Computed values

| compound | symmetry | theory | result |
|---|---|---|---|
| Zr3Cu2Zn | Fd-3m, No. 227 | DFT-r2SCAN | ħω_p (intraband, unscreened) 2.33 eV; lowest volume plasmon energy Ep 16.24 eV; plasmonic quality factor −ε1/ε2 at 633 nm 0.29; fraction of incident sunlight absorbed by an opaque specimen 36 %; visible light transmittance of a 10 nm film 22 %; average interband ε₂ between 800 and 2500 nm 53 |
| LaRhPtP | P4/nmm, No. 129 | DFT-r2SCAN | ħω_p (intraband, unscreened) 3.43 eV; lowest volume plasmon energy Ep 13.90 eV; fraction of incident sunlight absorbed by an opaque specimen 54 %; visible light transmittance of a 10 nm film 35 %; width of the hyperbolic region 0.00 eV; average interband ε₂ between 800 and 2500 nm 22 |
| Ca3AgGa3Si2 | P-62m, No. 189 | DFT-r2SCAN | ħω_p (intraband, unscreened) 3.19 eV; minimum Drude plasma frequency over polarization directions 3.11 eV; lowest volume plasmon energy Ep 13.59 eV; fraction of incident sunlight absorbed by an opaque specimen 43 %; visible light transmittance of a 10 nm film 14 %; width of the hyperbolic region 0.00 eV |
| Y2MnCoSi2 | P-4m2 | DFT-r2SCAN | ħω_p (intraband, unscreened) 2.25 eV; minimum Drude plasma frequency over polarization directions 2.10 eV; lowest volume plasmon energy Ep 15.83 eV; fraction of incident sunlight absorbed by an opaque specimen 51 %; visible light transmittance of a 10 nm film 32 %; width of the hyperbolic region 0.00 eV |
| Au7Zn5 | C2/m | DFT-r2SCAN | ħω_p (intraband, unscreened) 7.24 eV; minimum Drude plasma frequency over polarization directions 6.65 eV; plasmonic quality factor −ε1/ε2 at 633 nm 1.3; fraction of incident sunlight absorbed by an opaque specimen 20 %; visible light transmittance of a 10 nm film 29 %; width of the hyperbolic region 0.00 eV |
| Hf4AlP | I422, No. 97 | DFT-r2SCAN | ħω_p (intraband, unscreened) 2.87 eV; minimum Drude plasma frequency over polarization directions 2.54 eV; lowest volume plasmon energy Ep 18.61 eV; fraction of incident sunlight absorbed by an opaque specimen 47 %; visible light transmittance of a 10 nm film 25 %; width of the hyperbolic region 0.00 eV |
| SrAgGa6 | P4/mmm | DFT-r2SCAN | ħω_p (intraband, unscreened) 5.34 eV; minimum Drude plasma frequency over polarization directions 3.60 eV; lowest volume plasmon energy Ep 13.43 eV; plasmonic quality factor −ε1/ε2 at 633 nm 0.22; fraction of incident sunlight absorbed by an opaque specimen 33 %; visible light transmittance of a 10 nm film 22 % |
| Ba2CaAu3Sn4 | P-4m2 | DFT-r2SCAN | ħω_p (intraband, unscreened) 3.30 eV; minimum Drude plasma frequency over polarization directions 2.08 eV; lowest volume plasmon energy Ep 11.16 eV; plasmonic quality factor −ε1/ε2 at 633 nm 0.08; fraction of incident sunlight absorbed by an opaque specimen 45 %; visible light transmittance of a 10 nm film 31 % |
| SrCa5Zn4 | P4/mmm, No. 123 | DFT-r2SCAN | ħω_p (intraband, unscreened) 4.49 eV; minimum Drude plasma frequency over polarization directions 3.76 eV; lowest volume plasmon energy Ep 9.46 eV; plasmonic quality factor −ε1/ε2 at 633 nm 1.1; fraction of incident sunlight absorbed by an opaque specimen 31 %; visible light transmittance of a 10 nm film 47 % |
| CsGa7 | R-3m, No. 166 | DFT-r2SCAN | ħω_p (intraband, unscreened) 2.48 eV; minimum Drude plasma frequency over polarization directions 0.91 eV; lowest volume plasmon energy Ep 10.80 eV; fraction of incident sunlight absorbed by an opaque specimen 42 %; visible light transmittance of a 10 nm film 13 %; width of the hyperbolic region 0.01 eV |
| Ti2Ru3Ga | P4/mmm, No. 123 | DFT-r2SCAN | ħω_p (intraband, unscreened) 4.74 eV; minimum Drude plasma frequency over polarization directions 4.61 eV; lowest volume plasmon energy Ep 14.75 eV; fraction of incident sunlight absorbed by an opaque specimen 46 %; visible light transmittance of a 10 nm film 13 %; width of the hyperbolic region 0.00 eV |
| Ca2PdPt4Sb3 | P-4m2, No. 115 | DFT-r2SCAN | ħω_p (intraband, unscreened) 4.11 eV; minimum Drude plasma frequency over polarization directions 2.70 eV; lowest volume plasmon energy Ep 13.63 eV; plasmonic quality factor −ε1/ε2 at 633 nm 0.33; fraction of incident sunlight absorbed by an opaque specimen 44 %; visible light transmittance of a 10 nm film 38 % |